Calculated properties

According to MACE-MPA-0 (machine-learned potential), La2GaAlO6 (space group R-3, #148) has a C44 of 86.85 GPa.
According to r²SCAN+rVV10, HfAg3 (space group Pm-3m) has a C44 of 45.80 GPa, a νH of 0.396, an isotropic aggregate VP of 3.727 km/s, a transverse sound velocity vt of the polycrystalline aggregate of 1.549 km/s and a θD^el of 198.0 K.
At the PET-OMat-S (machine-learned potential) level, FeCo2Ni (space group P4mm) shows a C44 of 112.2 GPa, a νH of 0.291, an isotropic aggregate VP of 5.576 km/s, a transverse sound velocity vt of the polycrystalline aggregate of 3.029 km/s and a θD^el of 452.0 K.
According to PET-MAD-S 1.6 (machine-learned potential), Mg3ZnSeTe3 (space group R3m, #160) has a C44 of 11.40 GPa, a νH of 0.335, an isotropic aggregate VP of 3.845 km/s, a transverse sound velocity vt of the polycrystalline aggregate of 1.917 km/s and a θD^el of 204.9 K.
According to PET-MAD-S 1.6 (machine-learned potential), Hf3Zr4C2N5 (space group I4mm, #107) has a C44 of 109.7 GPa, a νH of 0.226, an isotropic aggregate VP of 6.426 km/s, a transverse sound velocity vt of the polycrystalline aggregate of 3.825 km/s and a θD^el of 547.7 K.
According to MACE-MPA-0 (machine-learned potential), Ti2MoN3 (space group P-3m1, #164) has a C44 of 157.4 GPa, a νH of 0.321, an isotropic aggregate VP of 7.703 km/s, a transverse sound velocity vt of the polycrystalline aggregate of 3.957 km/s and a θD^el of 616.7 K.
At the PET-OMat-S (machine-learned potential) level, WVO4 (space group I-4m2, #119) shows a C44 of 39.56 GPa, a νH of 0.356, an isotropic aggregate VP of 6.028 km/s, a transverse sound velocity vt of the polycrystalline aggregate of 2.849 km/s and a θD^el of 408.5 K.
According to PET-MAD-S 1.6 (machine-learned potential), InGaAlAs3 (space group P3m1, #156) has a C44 of 28.31 GPa.
According to PBE, In2SbP (space group P-4m2) (remark: doubtful) has a C44 of 29.15 GPa, a νH of 0.304, a calculated Vickers hardness (empirical relation) of 3.128 GPa, an isotropic aggregate VP of 3.801 km/s, a transverse sound velocity vt of the polycrystalline aggregate of 2.018 km/s and a θD^el of 213.3 K.
At the MACE-MPA-0 (machine-learned potential) level, MoSi2-type FeAl2 shows a C44 of 149.1 GPa, a νH of 0.219, an isotropic aggregate VP of 7.434 km/s, a transverse sound velocity vt of the polycrystalline aggregate of 4.459 km/s and a θD^el of 634.0 K.
According to MACE-MPA-0 (machine-learned potential), SnSrTi2O6 (space group P4/mmm, #123) has a C44 of 85.92 GPa, a νH of 0.281, an isotropic aggregate VP of 7.486 km/s, a transverse sound velocity vt of the polycrystalline aggregate of 4.130 km/s and a θD^el of 594.0 K.
According to SevenNet-0+D3(BJ) (machine-learned potential), YGaAl2N4 (space group P-42m, #111) has a C44 of 72.14 GPa.
According to GFN1-xTB (tight binding), CuAu-ordered InGaP2 has a C44 of 42.34 GPa, a νH of 0.302, a calculated Vickers hardness (empirical relation) of 4.974 GPa, an isotropic aggregate VP of 5.226 km/s, a transverse sound velocity vt of the polycrystalline aggregate of 2.783 km/s and a θD^el of 320.7 K.
At the PET-OMAD-S (machine-learned potential) level, GaInAsBi (space group R3m) shows a C44 of 17.42 GPa, a νH of 0.306, an isotropic aggregate VP of 3.336 km/s, a transverse sound velocity vt of the polycrystalline aggregate of 1.764 km/s and a θD^el of 189.2 K.
According to PBE, simple cubic Ge (space group Pm-3m, #221) has a C44 of 11.56 GPa, a νH of 0.345, an isotropic aggregate VP of 4.065 km/s, a transverse sound velocity vt of the polycrystalline aggregate of 1.976 km/s and a θD^el of 244.1 K. Experimentally, Ge (Fd-3m) has a Poisson's ratio of 0.278 (close to -s12/s11, cube-axis value), a longitudinal speed of sound of 5.4 km/s and a transverse speed of sound of 3.18 km/s (298 K, quasi-isotropic). Experimentally, Ge (diamond structure, Fd-3m) has a Debye temperature of 370 K (approximate value).
At the MACE-MPA-0 (machine-learned potential) level, Ni4PtGe (space group P-6m2, #187) shows a C44 of 16.18 GPa, a νH of 0.418, an isotropic aggregate VP of 4.573 km/s, a transverse sound velocity vt of the polycrystalline aggregate of 1.719 km/s and a θD^el of 250.6 K.
According to r2SCAN, Mo has a C44 of 105.5 GPa, a νH of 0.301, an isotropic aggregate VP of 6.600 km/s, a transverse sound velocity vt of the polycrystalline aggregate of 3.519 km/s and a θD^el of 467.6 K. Experimentally, Mo (Im-3m) has a C44 of 110 GPa (single crystal, 293 K, ultrasonic), a Poisson's ratio of 0.3 (bcc, polycrystal, from sound speeds), a longitudinal speed of sound of 6.3 km/s, a transverse speed of sound of 3350 m/s, or 3.35 km/s (bcc) and a Debye temperature of 380 K (bcc, 298 K).
According to PET-OMat-S+D3(BJ) (machine-learned potential), SiSSe (space group P3m1) has a C44 of 9.65 GPa.
At the PET-OMAD-S (machine-learned potential) level, PtCoSe2 (space group R-3m, #166) shows a C44 of 28.23 GPa and a νH of 0.405.
According to PET-OMat-S (machine-learned potential), InGa2Sb3 (space group I-4m2, #119) has a C44 of 30.15 GPa, a νH of 0.263, a calculated Vickers hardness (empirical relation) of 3.399 GPa, an isotropic aggregate VP of 3.623 km/s, a transverse sound velocity vt of the polycrystalline aggregate of 2.054 km/s and a θD^el of 213.9 K.
At the PET-OMAD-S (machine-learned potential) level, ZnGeN2 (space group R-3m) shows a C44 of 54.24 GPa, a νH of 0.291, an isotropic aggregate VP of 6.936 km/s, a transverse sound velocity vt of the polycrystalline aggregate of 3.768 km/s and a θD^el of 591.7 K.
According to PBE+D3(BJ), Be2BiI (space group P3m1, #156) (remark: doubtful) has a C44 of 12.96 GPa and a νH of 0.264.
At the rev-vdW-DF2 level, CdCl2-type MnCl2 (lattice fixed to that of CdCl2) shows a C44 of 4.20 GPa, a maximum local spin moment of 4.467 μB and a νH of 0.224.
At the SevenNet-l3i5 (machine-learned potential) level, Sc2InGaO6 (space group R3, #146) shows a C44 of 66.78 GPa, a νH of 0.319, an isotropic aggregate VP of 7.059 km/s, a transverse sound velocity vt of the polycrystalline aggregate of 3.639 km/s and a θD^el of 533.4 K.
According to PET-OMAD-S (machine-learned potential), LiIn3As2Se2 (space group P-4m2, #115) has a C44 of 22.36 GPa, a νH of 0.303, an isotropic aggregate VP of 3.576 km/s, a transverse sound velocity vt of the polycrystalline aggregate of 1.901 km/s and a θD^el of 210.7 K.
At the SevenNet-0 (machine-learned potential) level, TiNiSi (space group P-62m, #189) shows a C44 of 82.92 GPa, a νH of 0.337, an isotropic aggregate VP of 6.857 km/s, a transverse sound velocity vt of the polycrystalline aggregate of 3.401 km/s and a θD^el of 481.6 K.
At the PET-OMat-S (machine-learned potential) level, ScIn3O6 (space group R3, #146) shows a C44 of 61.52 GPa, a νH of 0.320, an isotropic aggregate VP of 6.195 km/s, a transverse sound velocity vt of the polycrystalline aggregate of 3.189 km/s and a θD^el of 452.7 K.
At the SevenNet-0 (machine-learned potential) level, TiZrC2 (space group P4/mmm, #123) shows a C44 of 123.4 GPa, a νH of 0.239, an isotropic aggregate VP of 8.986 km/s, a transverse sound velocity vt of the polycrystalline aggregate of 5.260 km/s and a θD^el of 762.5 K.
At the LDA level, fcc NbH2 shows a C44 of 91.89 GPa, a νH of 0.317, an isotropic aggregate VP of 6.698 km/s, a transverse sound velocity vt of the polycrystalline aggregate of 3.470 km/s and a θD^el of 589.2 K.
At the PET-MAD-S 1.6 (machine-learned potential) level, LiYF4 (space group R-3m) shows a C44 of 31.65 GPa.
At the SevenNet-0 (machine-learned potential) level, Mg2CaSn2S5 (space group I4/mmm, #139) shows a C44 of 8.94 GPa, a νH of 0.355, an isotropic aggregate VP of 4.722 km/s, a transverse sound velocity vt of the polycrystalline aggregate of 2.237 km/s and a θD^el of 265.8 K.
According to PBEsol, Na2Ag2SeTe (space group P4mm, #99) has a C44 of 13.81 GPa, a νH of 0.320, an isotropic aggregate VP of 3.178 km/s, a transverse sound velocity vt of the polycrystalline aggregate of 1.633 km/s and a θD^el of 191.7 K.